DFT results

monoclinic Cs3Rb3H3BrCl2 (Cm, No. 8) / DFT (r2SCAN) / mean electronic relative permittivity: 2.515 / long-wavelength refractive index (mean over directions): 1.586
rhombohedral TiNBr (R-3m, No. 166), -2% strain applied along the [11-20] axis / rVV10 (remark: without LO-TO splitting) / highest zone-center phonon frequency: 583 cm⁻¹
rhombohedral SnGe4Se4Te (R3m, No. 160), under biaxial strain of +1.5% in the (0001) plane / DFT (LDA) / calculated smallest direct gap: 0.501 eV
TiN, under biaxial strain of -2% in the (111) plane / DFT (PBEsol) / lowest optical phonon at the zone centre (negative if imaginary): 556.3 cm⁻¹
cubic Fr2AgGaF6 (Fm-3m, No. 225), under biaxial strain of +0.75% in the (111) plane / PET-MAD-S 1.6 (machine-learned potential) / volume: 18.3 Å³ per atom
trigonal AuCu2Sn (P3m1, No. 156) / DFT (LDA) / density of states within about 0.2 eV of the Fermi level: 0.344 states/eV per atom / mean Fermi velocity: 9.388 10⁵ m/s
tetragonal Zr2Nb (I4/mmm, No. 139) / WC / volume: 20.5 Å³ per atom
HfPdAgCd (F-43m) / DFT (r2SCAN) / density: 11.69 g/cm³ / mean distance to the nearest neighbour: 2.857 Å / lattice constant a: 6.597 Å / mean distance from the Cd site to its 8 nearest neighbours: 2.857 Å